With r²SCAN+U, we obtain for Li3MnSiO4(CO3) (No. 11) a magnetic moment per atom of 0.00 μB/atom.

Calculations on Ba2InTiTe5 (No. 36) with r²SCAN+rVV10 yield a magnetic moment per atom of 0.00 μB/atom.

With r2SCAN meta-GGA, we obtain for Ag7RhF12 (No. 148) a magnetic moment per atom of 0.10 μB/atom.

With r²SCAN+U, we obtain for Sr2MnF6 (No. 136) a magnetic moment per atom of 0.56 μB/atom.